Calculated properties

We ran DFT-HSE06 on wurtzite AlN with Sc on 25% of the cation sites, with the dopants filling whole columns along c (stress-free, Al36Sc12N48 cell) and found that its clamped static relative permittivity perpendicular to the c axis is 8.94 and its static dielectric tensor component ε_33 at fixed strain is 11.67. We ran DFT-PBEsol on w-ZnO:Mg with Mg at 50% of cation sites, located in every other (0001) cation plane (stress-free, Zn24Mg24O48 cell) (remark: not checked against measurements) and found that its clamped static relative permittivity perpendicular to the c axis is 7.59 and its static dielectric tensor component ε_33 at fixed strain is 8.17. We ran DFT-r2SCAN on wurtzite-type ZnO with calcium substituted on 8.33% of the cation sites ((0001) film at -3% biaxial strain, one quasi-random Zn44Ca4O48 cell) (remark: not checked against measurements) and found that its clamped static relative permittivity perpendicular to the c axis is 8.30 and its static dielectric tensor component ε_33 at fixed strain is 9.01. We ran DFT (LDA) on wurtzite AlN with Ca on 33.3% of the cation sites and Ta on 16.7% of the cation sites (stress-free, one quasi-random Al24Ca16Ta8N48 cell) and found that its clamped static relative permittivity perpendicular to the c axis is 12.86 and its static dielectric tensor component ε_33 at fixed strain is 15.05. When wurtzite Al0.67Sc0.33N with Be on 2.08% of the cation sites and O on 2.08% of the anion sites (stress-free, one quasi-random Al31Sc16BeN47O cell) is calculated with DFT-PBEsol, the clamped static relative permittivity perpendicular to the c axis is 9.97 and the static dielectric tensor component ε_33 at fixed strain is 14.14. When wurtzite AlN with Sr on 4.17% of the cation sites and Si on 4.17% of the cation sites (stress-free, one quasi-random Al44Sr2Si2N48 cell) is calculated with DFT-HSE06, the clamped static relative permittivity perpendicular to the c axis is 8.13 and the static dielectric tensor component ε_33 at fixed strain is 10.21. We ran DFT-r2SCAN on wurtzite AlN with Sb on 16.7% of the cation sites (stress-free, one quasi-random Al40Sb8N48 cell) and found that its clamped static relative permittivity perpendicular to the c axis is 15.19 and its static dielectric tensor component ε_33 at fixed strain is 18.47. When wurtzite GaN with La on 4.17% of the cation sites (stress-free, one quasi-random Ga46La2N48 cell) is calculated with DFT-HSE06 (remark: not checked against measurements), the clamped static relative permittivity perpendicular to the c axis is 9.98 and the static dielectric tensor component ε_33 at fixed strain is 11.12. When wurtzite-type ZnO with magnesium substituted on 16.7% of the cation sites ((0001) film at -3% biaxial strain, one quasi-random Zn40Mg8O48 cell) is calculated with DFT-PBEsol (remark: not checked against measurements), the clamped static relative permittivity perpendicular to the c axis is 8.50 and the static dielectric tensor component ε_33 at fixed strain is 9.13. When Ca and V co-doped wurtzite AlN (33.3% and 16.7% of cation sites, respectively) (stress-free, one quasi-random Al24Ca16V8N48 cell) is calculated with DFT-PBEsol, the clamped static relative permittivity perpendicular to the c axis is 14.44 and the static dielectric tensor component ε_33 at fixed strain is 14.89. When wurtzite-type GaN with scandium substituted on 50% of the cation sites ((0001) film at +1% biaxial strain, one quasi-random Ga24Sc24N48 cell) is calculated with DFT-r2SCAN (remark: not checked against measurements), the clamped static relative permittivity perpendicular to the c axis is 11.38 and the static dielectric tensor component ε_33 at fixed strain is 16.75. When wurtzite-type GaN with yttrium substituted on 16.7% of the cation sites ((0001) film at +1% biaxial strain, one quasi-random Ga40Y8N48 cell) is calculated with DFT (LDA) (remark: not checked against measurements), the clamped static relative permittivity perpendicular to the c axis is 11.09 and the static dielectric tensor component ε_33 at fixed strain is 13.26. When Mg and Hf co-doped wurtzite GaN (12.5% and 12.5% of cation sites, respectively) (stress-free, one quasi-random Ga36Mg6Hf6N48 cell) is calculated with r2SCAN+rVV10 (remark: not checked against measurements), the clamped static relative permittivity perpendicular to the c axis is 10.00 and the static dielectric tensor component ε_33 at fixed strain is 12.23. We ran DFT-HSE06 on wurtzite AlN with Ca on 16.7% of the cation sites and Sn on 16.7% of the cation sites (stress-free, one quasi-random Al32Ca8Sn8N48 cell) and found that its clamped static relative permittivity perpendicular to the c axis is 9.25 and its static dielectric tensor component ε_33 at fixed strain is 11.01. We ran DFT-PBEsol on Mg and Zr co-doped wurtzite GaN (8.33% and 8.33% of cation sites, respectively) ((0001) film at -2% biaxial strain, one quasi-random Ga40Mg4Zr4N48 cell) (remark: not checked against measurements) and found that its clamped static relative permittivity perpendicular to the c axis is 10.33 and its static dielectric tensor component ε_33 at fixed strain is 12.46. We ran r2SCAN+rVV10 on Zn and Hf co-doped wurtzite AlN (16.7% and 16.7% of cation sites, respectively) ((0001) film at -2% biaxial strain, one quasi-random Al32Zn8Hf8N48 cell) (remark: not checked against measurements) and found that its clamped static relative permittivity perpendicular to the c axis is 9.29 and its static dielectric tensor component ε_33 at fixed strain is 11.97. When wurtzite AlN with Ca on 16.7% of the cation sites and Zr on 16.7% of the cation sites ((0001) film at +3% biaxial strain, one quasi-random Al32Ca8Zr8N48 cell) is calculated with DFT (LDA) (remark: not checked against measurements), the clamped static relative permittivity perpendicular to the c axis is 11.16 and the static dielectric tensor component ε_33 at fixed strain is 15.40. We ran r2SCAN+rVV10 on wurtzite-type Ga₀.₇₅Sc₀.₂₅N with boron substituted on 12.5% of the cation sites (stress-free, one quasi-random Ga30Sc12B6N48 cell) (remark: not checked against measurements) and found that its clamped static relative permittivity perpendicular to the c axis is 12.06 and its static dielectric tensor component ε_33 at fixed strain is 14.31. When Zn and Ge co-doped wurtzite AlN (4.17% and 4.17% of cation sites, respectively) (stress-free, one quasi-random Al44Zn2Ge2N48 cell) is calculated with DFT-HSE06, the clamped static relative permittivity perpendicular to the c axis is 7.90 and the static dielectric tensor component ε_33 at fixed strain is 9.29. We ran DFT (LDA) on wurtzite Al0.75Sc0.25N with Zr on 6.25% of the cation sites and compensating vacancies on 2.08% of the cation sites ((0001) film at 0% biaxial strain, one quasi-random Al32Sc12Zr3N48 cell) (remark: not checked against measurements) and found that its clamped static relative permittivity perpendicular to the c axis is 10.03 and its static dielectric tensor component ε_33 at fixed strain is 15.95. We ran DFT (LDA) on wurtzite AlN with Sc on 27.1% of the cation sites ((0001) film at +1% biaxial strain, one quasi-random Al35Sc13N48 cell) (remark: not checked against measurements) and found that its clamped static relative permittivity perpendicular to the c axis is 9.61 and its static dielectric tensor component ε_33 at fixed strain is 13.53. We ran r2SCAN+rVV10 on w-AlN with 16.7% Y on the cation sublattice, ordered as complete columns parallel to c (stress-free, Al40Y8N48 cell) and found that its clamped static relative permittivity perpendicular to the c axis is 9.28 and its static dielectric tensor component ε_33 at fixed strain is 11.01. We ran DFT-r2SCAN on Be and Sn co-doped wurtzite GaN (16.7% and 16.7% of cation sites, respectively) (stress-free, one quasi-random Ga32Be8Sn8N48 cell) (remark: not checked against measurements) and found that its clamped static relative permittivity perpendicular to the c axis is 10.76 and its static dielectric tensor component ε_33 at fixed strain is 12.02. We ran r2SCAN+rVV10 on wurtzite GaN with Zn on 16.7% of the cation sites and Ti on 16.7% of the cation sites ((0001) film at 0% biaxial strain, one quasi-random Ga32Zn8Ti8N48 cell) (remark: not checked against measurements) and found that its clamped static relative permittivity perpendicular to the c axis is 11.36 and its static dielectric tensor component ε_33 at fixed strain is 13.14. When Mg and Si co-doped wurtzite AlN (16.7% and 16.7% of cation sites, respectively) ((0001) film at +2% biaxial strain, one quasi-random Al32Mg8Si8N48 cell) is calculated with DFT-r2SCAN (remark: not checked against measurements), the clamped static relative permittivity perpendicular to the c axis is 8.58 and the static dielectric tensor component ε_33 at fixed strain is 9.77. When wurtzite AlN with Mg on 12.5% of the cation sites and W on 4.17% of the cation sites (stress-free, one quasi-random Al40Mg6W2N48 cell) is calculated with DFT-r2SCAN, the clamped static relative permittivity perpendicular to the c axis is 8.55 and the static dielectric tensor component ε_33 at fixed strain is 10.79. When wurtzite AlN with Zn on 2.08% of the cation sites and O on 2.08% of the anion sites (stress-free, one quasi-random Al47ZnN47O cell) is calculated with DFT (LDA), the clamped static relative permittivity perpendicular to the c axis is 8.10 and the static dielectric tensor component ε_33 at fixed strain is 9.55. When Li and P co-doped wurtzite AlN (4.17% and 4.17% of cation sites, respectively) (stress-free, one quasi-random Al44Li2P2N48 cell) is calculated with r2SCAN+rVV10, the clamped static relative permittivity perpendicular to the c axis is 8.04 and the static dielectric tensor component ε_33 at fixed strain is 9.57. We ran r2SCAN+rVV10 on (C, O)-codoped wurtzite AlN (2.08% and 2.08% of anion sites, respectively) (stress-free, Al48CN46O cell) and found that its clamped static relative permittivity perpendicular to the c axis is 7.75 and its static dielectric tensor component ε_33 at fixed strain is 9.65. When wurtzite GaN with Sc on 16.7% of the cation sites ((0001) film at +3% biaxial strain, one quasi-random Ga40Sc8N48 cell) is calculated with r2SCAN+rVV10 (remark: not checked against measurements), the clamped static relative permittivity perpendicular to the c axis is 11.01 and the static dielectric tensor component ε_33 at fixed strain is 12.96. We ran DFT-HSE06 on wurtzite-type GaN with indium substituted on 4.17% of the cation sites (stress-free, one quasi-random Ga46In2N48 cell) (remark: not checked against measurements) and found that its clamped static relative permittivity perpendicular to the c axis is 9.38 and its static dielectric tensor component ε_33 at fixed strain is 10.41. When Zn and Ti co-doped wurtzite GaN (25% and 25% of cation sites, respectively) (stress-free, one quasi-random Ga24Zn12Ti12N48 cell) is calculated with DFT-HSE06 (remark: not checked against measurements), the clamped static relative permittivity perpendicular to the c axis is 11.65 and the static dielectric tensor component ε_33 at fixed strain is 13.45.